Cs2InH4F (P4/mmm, No. 123)
functional: RS-DDH
photon energy at which the absorption coefficient reaches 10 μm⁻¹: 5.826 eV
reflectance at 589 nm: 5.701 %
RI at 589 nm: 1.627
k (589 nm): 0.000
RI at 193 nm: 2.018
k (193 nm): 0.260

VFeCoRh (Pmmm, No. 47)
functional: PET-OMat-S (machine-learned potential)
remark: without LO-TO splitting
highest phonon wavenumber at q = 0 (without LO–TO splitting): 257 cm-1

ordered In0.4Ga0.6As (Imm2, No. 44), +3% biaxial strain in the (001) plane, other dimensions held
functional: HSE06 hybrid DFT
theoretical energy gap: 0.33 eV
observed: In0.4Ga0.6As (alloy, F-43m): band gap = 0.9 eV (polycrystal, direct, n-type, extrapolated to 0 K, optical absorption)

MoTiSnS6 (P3m1, No. 156)
functional: PBEsol+DMFT
largest persistent d-electron local moment in the paramagnet: 0.254 Bohr magnetons
largest instantaneous d-electron local moment: 1.857 Bohr magnetons
QP mass enhancement: 1.250

ordered Hf0.5Ti1.5CoAu (Cm, No. 8)
functional: WC
density of electronic states g(E) within roughly 0.4 eV on either side of the Fermi level: 0.857 states/eV per atom

Pt4SiGe (Pmn21)
functional: DFT (PBEsol)
enthalpy of formation: -0.51 eV atom⁻¹

CuAgC8As6 (Cm, No. 8)
functional: r2SCAN+D3(BJ)
ρ_calc: 4.836 g/cc
nearest-neighbor distance averaged over all atoms: 1.665 Å
length of lattice vector a: 12.13 Å
b-axis lattice constant: 7.439 Å
cell length c: 6.100 Å
β (conventional cell): 116.6 degrees

HfMo2Se4Te2 (Cm)
functional: r2SCAN meta-GGA
remark: doubtful: it includes the strain energy of another functional's geometry
enthalpy of formation: -0.71 eV atom⁻¹

Sr3Ge2O7 (I4/mmm, No. 139), +3% uniaxial strain along [110]
functional: DFT (PBEsol)
average volume per atom: 12.4 Å3/atom

HfZr2C2 (Immm, No. 71)
functional: SevenNet-0 (machine-learned potential)
G_VRH: 67.66 GPa
VRH-averaged elastic modulus E: 178.1 GPa
Poisson's ratio ν_H in the Hill approximation: 0.316
speed of sound (longitudinal, polycrystalline): 5.560 km/s
shear sound speed (polycrystalline): 2.884 km/s
Debye temperature from elastic wave velocities: 383.7 K

C32H22O2 (P21/c, No. 14)
functional: r2SCAN+D3(BJ)
electron effective mass: 1.52 m_e

GaAlSe3 (Cmc21), -1% uniaxial strain along [001]
functional: BEEF-vdW
hole eff. mass (directional harmonic avg.): 0.848 m_e
strain-induced change in total energy: 0.414 meV atom⁻¹
uniaxial normal stress (compression negative): -0.498 GPa